SmAgSe2 (P-421m) by Boltzmann equation in r2SCAN -> fraction of the phonon thermal conductivity carried by interband tunneling at 300 K (r2SCAN BTE) 13.08 %, κL anisotropy (max/min) at 300 K from the r²SCAN phonon BTE 1.07, κ_lat along the lowest-conductivity axis (T = 300 K, BTE, r²SCAN) 1.17 W/(m K), mean relative phonon linewidth at 300 K (r2SCAN) 5.0 %, isotropic average of the lattice thermal conductivity tensor at 300 K (Boltzmann transport, r2SCAN meta-GGA) 1.19 W/(m K)